Computed values

formula, case, theory, remark, reaction energy at infinite separation of reactants and products [eV]
Si DB with Si_2O backbonding near the interface of HfO2/SiO2/Si(001), "0.5 Å into the Si from interface 4, the lower (001) face of Si against SiO2, total charge 0, reaction: Si-H + HF → Si-F + H2", HISS, one path at one site in one model; not checked against measurements, -1.22
near-interface Ge dangling-bond defect backed by one Ge and two Si at SiO2 on relaxed Si0.5Ge0.5(001), "1.4 Å into the Si0.5Ge0.5 from interface 1, total charge 0, reaction: Ge• + HF → Ge-F + H", DFT-HSE06, one path at one site in one model; not checked against measurements, 1.43
Si(001) with a nitrided SiO2 layer, "Si dangling bond (backed by three Si, a centre of the Pb family) near the interface, 1.0 Å into the Si from interface 1, total charge 0, reaction: Si• + H2 → Si-H + H", r2SCAN+rVV10, one path at one site in one model; the same calculation in HSE06 missed its lab check, 1.41